{"compound": "NiAl (nickel monoaluminide)", "space_group": "Pm-3m, #221", "system": "Ar_{Al}", "method": "r2SCAN", "remark": "not checked against measurements", "relative formation energy of Ar (most stable site = 0) under extreme Ni-rich conditions, at which a native defect forms at no energy cost [eV]": 0.00, "relative formation energy of Ar (most stable site = 0) under extreme Al-rich conditions, at which a native defect forms at no energy cost [eV]": 0.80, "ΔEf relative to the most stable Ar site (midpoint chemical potentials) [eV]": 0.00}